Calculated properties

With rev-vdW-DF2, we obtain for Al(CH3)F2* → Al(CH3)F* + F* on Mo(110) (remark: this method puts whole depositions too far uphill) a reaction energy (each species adsorbed separately) of 0.49 eV. Calculations on (CH3)3CNH* → (CH3)3CN* + H* on the Si-terminated Mo3Si(110) surface with RPBE//rev-vdW-DF2 (remark: not checked against measurements) yield a reaction energy (each species adsorbed separately) of 0.43 eV. With r2SCAN+rVV10//rev-vdW-DF2, we obtain for the reaction SiH2OH* → SiH2* + OH* on Ru(10-11) (remark: not checked against measurements) a reaction energy (each species adsorbed separately) of 0.39 eV. Calculations on the etch step *NbBr3 + *Br → NbBr4(g) (the Nb is an adatom, and takes Br from the terrace) on Nb(110) with 3.3×10¹⁴ cm⁻² Br adsorbed on the terrace (simulation cell with a 1.23 nm² cross-section parallel to the surface) with r2SCAN+rVV10 (remark: not checked against measurements; other bonds change too; the open-shell product is less sure) yield a reaction energy (to the separated products) of 6.38 eV, a desorption energy of the gaseous product of 5.99 eV and a desorption energy of the gaseous product (from its lowest adsorbed form found) of 6.27 eV. Calculations on the formation of Al(N(CH3)3)* and H* from AlH(N(CH3)3)* on the (111) face of platinum with RPBE//rev-vdW-DF2 (remark: this method puts whole depositions too far uphill; a pose with a barely broken bond is lower) yield a reaction energy (each species adsorbed separately) of -0.75 eV. With optB88-vdW//rev-vdW-DF2, we obtain for the surface reaction cyclo[CH(SiH3)CHCHCHCH]* → (C5H5)* + SiH3* over the Si-terminated (111) plane of NiSi2 (remark: not checked against measurements) a reaction energy (each species adsorbed separately) of -0.16 eV. Calculations on the reaction SiF4(g) → SiF3* + F* (dissociative adsorption; SiF3 goes to the C atom and F to the Si atom) at an atom of a step's edge and a top atom bonded to it (bare Si and bare C) on otherwise hydrogen-covered (000-1) face of 4H-SiC with bilayer steps (cell cross-section 2.62 nm² parallel to the surface) with rev-vdW-DF2//r2SCAN+rVV10 (remark: not checked against measurements) yield a reaction energy (from the separated reactants to the product) of -3.29 eV. Calculations on the reaction Mo(cht)(CO)3 → Mo(cht)(CO)2* + CO (Mo(cht)(CO)3 = tricarbonyl(cycloheptatriene)molybdenum) at a full inhibitor layer of acetic acid (bound by AcOH + OH* → C2H3O2* + H2O; 3.4 per nm²) on amorphous SiO2 with 4.1 OH/nm² (cell footprint 1.45 nm²) with rev-vdW-DF2//r2SCAN+rVV10 (remark: not checked against measurements; a spectator ligand has slipped on or left its metal; one patch of a glass that a learned potential made; the slab has a lower form) yield a reaction energy (from the separated reactants to the adsorbed products) of 1.63 eV. With optB88-vdW//rev-vdW-DF2, we obtain for CCHCC* dissociation into CCHC* and C* on Rh(211) (remark: not checked against measurements) a reaction energy (each species adsorbed separately) of -0.57 eV. Calculations on cleavage of Al(C2H5)3Cl* into Al(C2H5)2Cl* and C2H5* on γ-TiAl(110) terminated by Al with r2SCAN+rVV10//rev-vdW-DF2 (remark: this method puts whole depositions too far uphill; the slab's lower magnetic state isn't used) yield a reaction energy (each species adsorbed separately) of -0.55 eV. With rev-vdW-DF2//r2SCAN+rVV10, we obtain for the reaction H* + H* → H2(g) (recombinative desorption) at the two atoms of one dimer (Ge-H and Si-H) on otherwise bare Ge(001)-(2×1) (cell cross-section 2.56 nm² parallel to the surface) (remark: not checked against measurements; other bonds change too; the surface rearranged as it relaxed) a reaction energy (to the separated products) of 1.19 eV, a reaction energy (to the adsorbed products, before desorption) of 1.13 eV and a desorption energy of the gaseous product of 0.05 eV. Calculations on the reaction Ru(EtCp)2 → C14H17Ru* + H* (by C-H scission; Ru(EtCp)2 = bis(ethylcyclopentadienyl)ruthenium) at a full inhibitor layer of trichloro(propyl)silane (bound by Si(nPr)Cl3 → SiC3H7Cl2* + Cl*; 2.0 per nm²) on bare Cu(111) (1.48 nm² cell) with r2SCAN+rVV10 (remark: not checked against measurements; the inhibitors move aside, over an unknown barrier) yield a reaction energy (from the separated reactants to the adsorbed products) of 0.34 eV.